DFT results

| Compound | Symmetry | Case | Functional | Remark | Result |
|---|---|---|---|---|---|
| a Ge dangling bond (backed by two Ge and one O) near the interface of GeO2 on Ge(001) | - | 0.9 Å into the Ge from interface 1, total charge 0, reaction: Ge• + H2 → Ge-H + H | HSE06 | one path at one site in one model; the released atom ends up bonded, not free; not checked against measurements | IS energy referenced to the separated reactants, neutral dangling bond and gas-phase H₂ 0.44 eV; energy of the transition state with respect to the neutral dangling bond plus free H₂ 1.76 eV; reaction energy for infinitely separated reactants and products 1.58 eV |
| t-WSi₂(110)/Si-terminated 3C-SiC(111) coincidence interface containing interstitial F | - | one solute per 0.71 nm² of interface, lattice-matched at 4:9 surface cells with a 0.2° twist, mismatch strain of -1.7% and -2.5% taken up by SiC | r2SCAN | this method missed its lab check; an idealized interface, with no sites tried inside the SiC; includes a transfer of charge that parted faces wouldn't have | free-surface minus interface segregation energy per solute atom (Rice-Wang, negative = embrittling), with the solute on the SiC fracture surface -3.66 eV; ΔW_sep (solute on the SiC fracture surface) -0.83 J/m2 |
| O-site N dopant in amorphous InGaZnO (In/Ga/Zn = 3/1/2) | - | on a threefold-coordinated O site with In neighbors at 2.07, 2.13 and 2.15 Å in the pristine host | DD-PBE0 | a learned potential made the glass; not checked against measurements, and a related check on crystals missed; a single hole may be bound too weakly; one site in one model; includes a lasting rearrangement of the glass | (+/0) thermodynamic transition level below the conduction band edge 0.93 eV; (+/0) thermodynamic transition level above the valence band edge 2.17 eV |
| Ir | No. 225 | pair formed by an off-center O_Ir substitutional defect and an interstitial H atom, pair at 5.18 Å in a cell of 108 lattice sites, no bridging host atoms, 6 Ir in the first shell of H, 3 in that of O | r2SCAN | - | off-center displacement of O 1.11 angstrom |